We ran HISS+SOC on CsTiO6I(11-20) surface [P312] (slab thickness = 10.4 Å) and found that its CBM depth below vacuum is 4.51 eV.
We ran r2SCAN+D3(BJ) on a sheet of In2SeS [Pmn21] (2 layers) and found that its CBM depth below vacuum is 4.44 eV.
When K4OBr2(100) surface [I4/mmm] (slab thickness = 10.2 Å) is calculated with PBEsol, the CBM depth below vacuum is 1.59 eV.
We ran r2SCAN+D3(BJ)-ATM on the (11-20) surface of BiGaO3 [R-3] (5.2 Å film) and found that its CBM depth below vacuum is 3.05 eV.
When a sheet of Pd2GeO6 [C2/m] (1 layer) is calculated with HSEsol, the CBM depth below vacuum is 6.18 eV.
When Zn3Se2Te(100) surface [I-4m2] (slab thickness = 8.2 Å) is calculated with r2SCAN+SOC, the CBM depth below vacuum is 3.57 eV.
When SrZnO2(010) surface [Pna21] (slab thickness = 10.8 Å) is calculated with r2SCAN, the CBM depth below vacuum is 1.69 eV.
When In3P2As(100) surface [Pmn21] (slab thickness = 4.2 Å) is calculated with PBEsol, the CBM depth below vacuum is 3.66 eV.
When PdAgO2(100) surface [C2/m] (slab thickness = 5.7 Å) is calculated with MS0, the CBM depth below vacuum is 3.96 eV.
We ran TASK on ZnAlAsSe(11-20) surface [R3m] (slab thickness = 6.0 Å) and found that its CBM depth below vacuum is 3.92 eV.
When In2ZrF6(010) surface [C2/m] (slab thickness = 3.9 Å) is calculated with BEEF-vdW, the CBM depth below vacuum is 3.23 eV.
When ordered Ga0.5Al0.5P(001) surface [P21/m] (slab thickness = 6.4 Å) is calculated with HISS, the CBM depth below vacuum is 2.86 eV.
We ran r2SCAN on BaZnOS(110) surface [Pca21] (slab thickness = 10.2 Å) and found that its CBM depth below vacuum is 1.85 eV.
When a sheet of Sb2S3 [P21/c] (1 layer) is calculated with rVV10 (remark: doubtful: it relaxed to a cell whose proportions differ from the given one's by over 8%), the CBM depth below vacuum is 3.86 eV.
We ran HSE06 on La2GaN3(001) surface [C2/c] (slab thickness = 11.9 Å) and found that its CBM depth below vacuum is 1.87 eV.
When a 2D sheet of Te2Se [R3m] (layer count 1) is calculated with HSEsol (remark: doubtful), the CBM depth below vacuum is 4.89 eV.